{"formula": "orthorhombic GeSi5", "sg": "No. 31", "xc": "DFT (LDA)", "remark": "doubtful: it includes the strain energy of another functional's geometry", "E_f [eV per atom]": 0.01}
{"formula": "orthorhombic Mo3V(010)", "sg": "No. 71", "case": "6.5 Å film", "xc": "HSE12s", "remark": "doubtful", "DOS near EF (about ±0.2 eV) [states/eV per atom]": 0.820}
{"formula": "tetragonal Cl5Cs4Tl(110)", "sg": "No. 79", "case": "15.1 Å film", "xc": "DFT (LDA)", "remark": "doubtful: it includes the strain energy of another functional's geometry", "surface energy γ [J/m^2]": 0.20}
{"formula": "triclinic Ag2Au4Pd5", "sg": "No. 2", "case": "lithium dopant on a silver site, 1 in 6", "xc": "DFT (PBEsol)", "DOS near EF (about ±0.4 eV) [states/eV per atom]": 0.682}
{"formula": "tetragonal Te2Ti3", "sg": "No. 139", "case": "2D slab, 2 layers", "xc": "rVV10", "E_vac − EF [eV]": 4.25}
{"formula": "trigonal FeTaTe2", "sg": "No. 156", "xc": "r2SCAN+rVV10", "volume [Å³ per atom]": 24.4}
{"formula": "MgHgTe2", "sg": "I-42d", "case": "As substituting for Te, 1 in 20", "xc": "hybrid DFT (HSE06)", "computed widest band gap in the vicinity of the Fermi level [eV]": 1.510, "computed energy gap between occupied and unoccupied states [eV]": 0.000}
{"formula": "triclinic Nb3Ni9Ti2Zr", "sg": "No. 1", "xc": "MACE-MPA-0 (machine-learned potential)", "E_f [eV per atom]": -0.22}